formula	case	theory	remark	core-level C 1s binding-energy shift (relative to C bonded to H and 3 C in gaseous La(iPrCp)3) [eV]	initial-state part of the C 1s shift (relative to C bonded to H and 3 C in gaseous La(iPrCp)3) [eV]	final-state (screening) part of the C 1s shift (relative to C bonded to H and 3 C in gaseous La(iPrCp)3) [eV]
low-cristobalite SiO2 (101) facet terminated by single silanols at 4.9/nm²	C atom (bonded to H and 3 C; one of 3 alike) of intact adsorbed La(iPrCp)3, at a coverage of 0.61/nm²	r2SCAN ΔSCF on r2SCAN+rVV10 geometries	not checked against measurements	-0.52	-0.04	-0.48